First-principles data

HSE06 gives a (10-10)-oriented surface of La6RuSn2 (space group P-62m) (7.3 Å film) (remark: doubtful: it includes the strain energy of another functional's geometry) a surface energy of 0.90 J/m². PBEsol predicts that the (100) surface of FrLiZnPo2 (space group I-4m2) (4.6 Å film) has a surface energy of 0.25 J/m². PET-OMat-S (machine-learned potential) predicts that the (100) surface of Mn2Pd6Ag (space group C2/m) (4.1 Å film) (remark: not the ground state) has a surface energy of 1.57 J/m². r²SCAN predicts that the (110) surface of CrAl (space group Imma) (3.7 Å film) (remark: doubtful: it includes the strain energy of another functional's geometry) has a surface energy of 2.52 J/m². r²SCAN predicts that a (001)-oriented surface of RuRh2 (space group I4/mmm) (22.7 Å film) has a surface energy of 2.53 J/m². PET-OMat-S (machine-learned potential) gives a (11-20)-oriented surface of Ru2Co (space group P-6m2) (4.0 Å film) a surface energy of 2.86 J/m². vdW-DF-cx predicts that a (111)-oriented surface of RhNi3 (space group Pm-3m) (6.2 Å film) (remark: doubtful: it includes the strain energy of another functional's geometry) has a surface energy of 2.60 J/m². LDA gives a (100)-oriented surface of Pb4SnS5 (space group I4/m) (13.9 Å film) (remark: doubtful: it includes the strain energy of another functional's geometry) a surface energy of 0.45 J/m². PBEsol predicts that a (11-20)-oriented surface of Pd2Cu7 (space group P-31m) (6.8 Å film) has a surface energy of 1.84 J/m². BEEF-vdW gives the (10-10) surface of Co5Ni (space group P-62m) (14.8 Å film) (remark: doubtful: it includes the strain energy of another functional's geometry) a surface energy of 2.57 J/m². r2SCAN+SOC predicts that a (010)-oriented surface of La3Ga2Ge4 (space group C2/m) (8.5 Å film) (remark: doubtful: it includes the strain energy of another functional's geometry) has a surface energy of 0.78 J/m². PET-OMat-S (machine-learned potential) gives a (11-20)-oriented surface of RuCoNi2 (space group P-6m2) (3.8 Å film) a surface energy of 2.47 J/m². MACE-MPA-0 (machine-learned potential) gives a (11-20)-oriented surface of Na4HgP2 (space group R-3m) (5.0 Å film) a surface energy of 0.37 J/m². r2SCAN+SOC predicts that a (010)-oriented surface of CaRhZn (space group Pnma) (4.4 Å film) (remark: doubtful: it includes the strain energy of another functional's geometry) has a surface energy of 0.91 J/m². HSE06 predicts that a (010)-oriented surface of MnIr2Ni6 (space group P-1) (8.5 Å film) (remark: not the ground state; doubtful: it includes the strain energy of another functional's geometry) has a surface energy of 2.10 J/m². HSE06 gives a (010)-oriented surface of Ga3Al2As3Sb2 (space group Cm) (8.3 Å film) a surface energy of 0.62 J/m². vdW-DF-C09 gives a (100)-oriented surface of Ca2MoN3 (space group P-1) (9.8 Å film) (remark: doubtful: it includes the strain energy of another functional's geometry) a surface energy of 1.35 J/m². MACE-MPA-0 (machine-learned potential) gives the (11-20) surface of In2GaPSb2 (space group P3m1) (8.7 Å film) a surface energy of 0.40 J/m². HSE06 gives the (001) surface of Cu2RhSe4 (space group P2/m) (17.1 Å film) (remark: doubtful: it includes the strain energy of another functional's geometry) a surface energy of 0.41 J/m². HSE06 gives a (11-20)-oriented surface of V3Ru4Zn (space group R-3m) (4.2 Å film) (remark: doubtful: it includes the strain energy of another functional's geometry) a surface energy of 2.66 J/m². r2SCAN+SOC predicts that a (110)-oriented surface of TaW2Mo8 (space group C2/m) (8.3 Å film) (remark: doubtful: it includes the strain energy of another functional's geometry) has a surface energy of 3.44 J/m². HSE12s+SOC gives the (100) surface of Sr2HfS4 (space group Pbam) (7.3 Å film) (remark: doubtful: it includes the strain energy of another functional's geometry) a surface energy of 0.88 J/m². optB86b-vdW predicts that a (10-11)-oriented surface of AlB2-type MgB2 (12.7 Å film) (remark: doubtful: it includes the strain energy of another functional's geometry) has a surface energy of 2.07 J/m². PET-OMat-S (machine-learned potential) gives a (10-10)-oriented surface of TiCoGe (space group P6_3mc) (3.4 Å film) a surface energy of 2.07 J/m². PET-OMAD-S (machine-learned potential) gives a (11-20)-oriented surface of Ta4GaAlC2 (space group P-6m2) (7.7 Å film) a surface energy of 2.87 J/m². LDA predicts that a (010)-oriented surface of Ag5Al (space group Cmmm) (6.0 Å film) has a surface energy of 1.33 J/m². HSE06 gives a (110)-oriented surface of MgIrAgIn (space group F-43m) (6.8 Å film) (remark: doubtful: it includes the strain energy of another functional's geometry) a surface energy of 1.08 J/m². PBEsol gives a (100)-oriented surface of Fr2HgF2Cl2 (space group I4/mmm) (7.4 Å film) a surface energy of 0.20 J/m². HSE06 predicts that a (010)-oriented surface of Ca3Mg2In3 (space group Immm) (12.3 Å film) (remark: doubtful: it includes the strain energy of another functional's geometry) has a surface energy of 0.63 J/m². PET-MAD-S 1.6 (machine-learned potential) predicts that a (11-20)-oriented surface of V2GaC (space group R-3m) (5.8 Å film) has a surface energy of 2.73 J/m². r2SCAN+SOC predicts that a (001)-oriented surface of AuCu3In (space group Imma) (12.7 Å film) (remark: doubtful: it includes the strain energy of another functional's geometry) has a surface energy of 1.23 J/m². HSE06 predicts that a (001)-oriented surface of Nb2V2C3 (space group C2/m) (5.0 Å film) (remark: doubtful: it includes the strain energy of another functional's geometry) has a surface energy of 2.44 J/m².